Calculated properties

| compound | system | theory | remark | result |
|---|---|---|---|---|
| non-crystalline Si3N4 with 4.3 surface NH2 and 4.3 surface NH per square nanometer | reaction [CH3O3S]* + HfCl4 → Cl* + [CH3O3S]HfCl3 at a full inhibitor layer of methanesulfonic acid (bound by MeSO3H + NH2* → CH3SO3* + NH3; 3.4 per nm²), less one molecule per cell,, 1.16 nm² cell, gas at 10 Pa | transition-state theory on ωB97M-V//r2SCAN+rVV10 | not checked against measurements; its edge-sharing tetrahedra may be unusually reactive; one patch of a glass that a learned potential made; the slab has a lower form; with estimated vibrations | log10 of the net turnover frequency in s⁻¹ at 150 °C, neglecting competing reactions -10.3; log10 of the net turnover frequency in s⁻¹ at 250 °C, neglecting competing reactions -6.8; log10 of the net turnover frequency in s⁻¹ at 350 °C, neglecting competing reactions -5.8 |
| sulfur substituted for silicon at the (101) twin boundary in C54-structured TiSi2 | one solute atom per 0.80 nm², with a the shortest axis and c the longest | RPBE | not checked against measurements | Rice-Wang change in work of separation per solute atom, solute at its most stable site on either fracture surface (negative if embrittling) -2.10 eV |
| OH-terminated amorphous HfO2 (6.7 OH nm⁻²) | inhibitor layer of pinacolborane (bound by HBpin + H* → BC6H12O2* + H2), 1.19 nm² cell | rev-vdW-DF2//r2SCAN+rVV10 | r2SCAN+rVV10 missed its lab check on layers' densities and losses; one patch of a glass that a learned potential made; sensitive to the site; the full layer is bonded otherwise than a lone molecule | reaction energy per additional molecule on increasing the coverage from 2.5 to 3.3 nm⁻² -0.84 eV; reaction energy per additional molecule on increasing the coverage from 3.3 to 4.2 nm⁻² 1.34 eV |
| amorphous mixed oxide of indium, gallium and zinc in the atomic proportions 4:2:3 | O atom (bonded to 2 Ga and 1 Zn; 3.70 Å from the defect) at interstitial H (charge -1; as a hydroxyl; nearest metals Zn at 2.3 Å, Ga at 2.5 Å, Zn at 2.6 Å, In at 2.8 Å and Zn at 2.9 Å) | HSE06 on r2SCAN geometries | such values missed their lab check; a learned potential made the glass; it may ionize in a larger cell; metals trap two of the electrons, and in HSE06 such forms are almost never as stable as charge +1; includes a lasting rearrangement of the glass | ¹⁷O quadrupole coupling C_Q (eQV_zz/h) 5.21 MHz |